First-principles data

formula; symmetry; system; theory; remark; result
AuAlSe2; Pmn21; -1.2% uniaxial strain along [100]; DFT-LDA; doubtful: the gap is so narrow that the bands may be inverted; orientationally averaged effective hole mass (harmonic average) 0.200 m_0
AlB4N5; R3m, rhombohedral; -; r²SCAN+rVV10; -; me* 0.48 m_0
Ga3AlN2P2; Cmm2, orthorhombic; -; DFT (PBEsol); -; bulk modulus 119 GPa
Al6P3As2Sb; P3m1, trigonal; -; GFN1-xTB (tight binding); -; atomic volume 22.0 Å^3/atom
Cd2SeTe; R3m, rhombohedral; (0001)-plane biaxial strain: -1%; PET-MAD-S 1.6+D3(BJ) (machine-learned potential); without LO-TO splitting; highest-frequency Γ mode without LO–TO splitting 177 cm^-1
Ga8P7As; F-43m, cubic; (111)-plane biaxial strain: +2.25%; DFT (PBE); doubtful; perpendicular strain ε⊥ along the (111) normal -0.872 %
cesium vanadium molybdenum oxide CsVMo2O8; P-3m1, trigonal; under 2 GPa; DFT (PBEsol); -; net magnetic moment μ 0.17 μ_B/atom
YCl; R-3m; on the lattice of ScCl; PBE+D2; -; calculated band gap Eg 0.00 eV